DFT results

compound; case; method; length of the new Si-Si bond in the product [Å]; final length of the H-Si bond formed in the reaction [Å]
otherwise Cl-terminated Si(001)-(2×1); reaction Si3H8(g) → Si3H7* + H* (dissociative adsorption) at the two atoms of one dimer (bare Si and bare Si), cell area 2.36 nm²; r2SCAN+rVV10; 2.36; 1.49